a-SiO2 surface at a coverage of 4.1 OH/nm², band of the bend of OH bonded to Si (mixed with the Si-O stretch of OH bonded to Si; motion of the slab's own bonds; the higher in wavenumber of 2 such; one mode per cell) at the reacting site before the step O-H* + SiMe3Cl → O-SiMe2Cl* + CH4, 1.5 nm² cell | r2SCAN+rVV10 (remark: not checked against measurements; one small patch, and a learned potential made the glass; less sure, as it couples to atoms that were held) | IR intensity per cell with the field normal to the surface: 79 km/mol
hydroxylated α-Al2O3(0001), with 15.3 bridging OH per nm², band of the O-H stretch of OH bonded to two Al (the lower in wavenumber of 2 such; 3 modes per cell) at the reacting site before the step O-H* + MoF6 → O-MoF5* + HF, 1.4 nm² cell | rev-vdW-DF2 (remark: not checked against measurements) | IR intensity per cell with the field normal to the surface: 19 km/mol
Si(100)-(2×1), with one H on each dimer atom, band of the antisymmetric Si-Cl stretch of Cl bonded to Si (one mode per cell) at the reacting site after the step Si-H* + Si(nPr)Cl3 → Si-Si(nPr)Cl2* + HCl, 1.2 nm² cell | DFT (PBEsol) (remark: not checked against measurements; the product may have lower forms) | IR intensity per cell with the field normal to the surface: 3.1 km/mol
β-Si3N4(0001) with 6.0 NH2 and 6.0 NH per nm², band of the bend of NH bonded to two Si (the higher in wavenumber of 2 such; 3 modes per cell) at the reacting site after the step N-H* + SiH2I2 → N-SiH2I* + HI, 1.5 nm² cell | DFT (PBEsol) (remark: not checked against measurements; the product may have lower forms) | IR intensity per cell with the field normal to the surface: 110 km/mol
hydroxyl-terminated monoclinic HfO2(-111) with 2.3 terminal and 2.3 bridged OH per nm², band of the torsion of OH bonded to Hf (mixed with the Hf-O stretch of OH bonded to Hf; one mode per cell) at the reacting site before the step OH* + EtSH → SEt* + H2O, 1.3 nm² cell | DFT (PBEsol) (remark: not checked against measurements; rough, from few k-points) | sum of the two in-plane components of the infrared intensity per cell: 41 km/mol